First-principles data

formula  symmetry  method  bare plasma frequency ωpl [eV]  root mean square (RMS) electron velocity on the Fermi surface [×10⁵ m/s]  ρλ [×10⁻¹⁶ Ω m²]  plasma frequency along the direction where it is lowest [eV]  largest principal plasma frequency [eV]  ρ0λ along the best axis [×10⁻¹⁶ Ω m²]
Ba2Pt6InGe  C2/m  r²SCAN  2.89  4.60  30.3  2.00  3.45  24.0
CsCuPaS4  P21/m, #11  r2SCAN+rVV10  2.44  6.91  57.3  0.07  4.22  19.1
La2MgNi3Ge4  P-4m2  r²SCAN  4.15  5.16  15.1  2.71  4.71  11.8
Ru5PtAl6  Immm, #71  r²SCAN  5.28  4.65  9.71  4.66  5.62  8.71
Y2PtGa  P4/mmm  r²SCAN  4.72  6.29  14.7  4.64  4.86  13.6
BaRh4P2  P42/mnm, #136  r²SCAN  3.93  4.23  14.0  2.70  5.64  6.93
Ca2Au6In3  Cmmm, #65  r²SCAN  5.54  8.66  14.5  5.34  5.72  14.1
ZrOsP  Pnma  r²SCAN  2.98  3.06  18.7  2.61  3.52  14.8
W2Cr3Ge  R-3m, #166  r²SCAN  3.45  2.76  12.4  3.09  3.62  11.6
Ni2AgSi4  R-3m, #166  r²SCAN  5.56  8.76  14.6  3.26  6.41  11.2
Ni5Ge  Cmmm, #65  r²SCAN  4.39  3.10  10.1  4.04  4.91  8.26
Pd2CuZn3  P-3m1, #164  r²SCAN  7.14  9.38  9.65  6.55  7.41  9.07
Sr2Pd6P  C2/m, #12  r²SCAN  3.68  4.54  18.3  3.15  4.54  12.7
FePt4Ag  P4/mmm, #123  r²SCAN  6.81  6.81  7.84  4.12  7.82  5.90
LaAuAl  Pnma, #62  r²SCAN  3.04  3.15  18.6  2.81  3.22  17.2
BaMg5Si2  Immm, #71  r²SCAN  1.87  3.64  56.1  1.57  2.03  45.2